DFT-PBEsol run on Co3Cr (I4/mmm), (001)-plane biaxial strain: +1% (remark: doubtful) finished: lattice strain perpendicular to the (001) planes = -0.932 %
DFT-PBEsol run on AgPtAu6 (I4/mmm) finished: C33 = 201.3 GPa, C44 = 48.75 GPa, Poisson's ratio (Hill) = 0.419, polycrystalline longitudinal sound velocity = 3.449 km s⁻¹, transverse elastic wave velocity in the polycrystal = 1.285 km s⁻¹, elastic-constant Debye temperature T_D = 170.1 K